Computed values

Within ωB97X-D3(BJ), the gas-phase protolysis ScCp2Cl + CH3OH → Sc(CH3O)CpCl + CpH is found to have a Sc-O distance (new bond in the first product) of 1.85 Å, a Sc-O Mayer bond order (new bond in the first product) of 0.97, a Hirshfeld charge on the Sc in the first product of 0.59 e, a H-C distance (new bond in the second product) of 1.11 Å and a H-C Mayer bond order (new bond in the second product) of 0.92.

Within B3LYP-D4/C-PCM, the third TS in the Sc-O bond-breaking reaction between HF₂⁻(aq) and the Sc₂O₃ model cluster Sc(OH)₂(H₂O)-OSc(OH)₂(H₂O) (3 further explicit waters, etchant at 1 mol/L, a path on which the metal first binds the new group; at this point: Sc-O breaks) is found to have a Sc-O distance (bond to the leaving group) of 3.093 Å and a magnitude of the imaginary frequency of 89 cm-1.